Calculated properties

Task: estimate the HSE result for orthorhombic CoZr3Si2(100) surface in Pnma, orthorhombic (10.5 Å slab).
Answer: work function 3.98 eV

Q: What does DFT-LDA give for monoclinic ordered ZnTe0.375Se0.625 in Cm, monoclinic (remark: doubtful: it includes the strain energy of another functional's geometry)?
A: The formation energy is -0.44 eV per atom.

Task: estimate the MS0 result for tetragonal Nb2TaGe2(100) surface in P4/mbm, tetragonal (10.2 Å slab) (remark: doubtful: it includes the strain energy of another functional's geometry).
Answer: surface energy 2.27 J/m²

Task: estimate the r²SCAN result for neutral antisite ruthenium on the cobalt sublattice (Ru_Co) in rhombohedral CoRuVSi3 in R3m, rhombohedral (24 atoms per supercell).
Answer: density of states within about 0.4 eV of the Fermi level 0.567 states/eV per atom

Q: What does HSE give for orthorhombic NiZrB4 in Cmmm, orthorhombic (remark: doubtful: it includes the strain energy of another functional's geometry)?
A: The formation energy is -0.61 eV per atom.

Q: What does HSE06+D3 give for an ultrathin sheet of monoclinic GaIn5Se3S3 in Cm, monoclinic (2-layer-thick film) (remark: doubtful)?
A: The electron affinity is 4.25 eV.

Q: What does GGA-PBEsol give for tetragonal Ni2SrGe2(101) surface in I4/mmm, tetragonal (7.6 Å slab)?
A: The work function is 4.32 eV.

Task: estimate the DFT-LDA result for W substituting for Mo (next to 3 C and 3 N) in Ta2Mo2CN3 in P3m1 (25% W).
Answer: density of states within about 0.4 eV of the Fermi level 0.317 states/eV per atom

Task: estimate the MACE-MPA-0 (machine-learned potential) result for monoclinic Ni2PtPdFe4Mn4 in Cm, monoclinic.
Answer: formation energy -0.01 eV per atom

Task: estimate the MACE-MPA-0 (machine-learned potential) result for triclinic PdNi2Co3FeMn in P-1, triclinic.
Answer: formation energy 0.01 eV per atom

Q: What does r²SCAN give for neutral copper at an interstitial site (Cu_i) in trigonal IrRbPoO6 in P312, trigonal (27 atoms per supercell)?
A: The net spin moment of the cell is 5 μB and the largest spin moment on one atom is 0.835 μB.

Q: What does GGA-PBEsol give for monoclinic CuZnGa2In2O8 in Pm, monoclinic?
A: The formation energy is -1.56 eV per atom.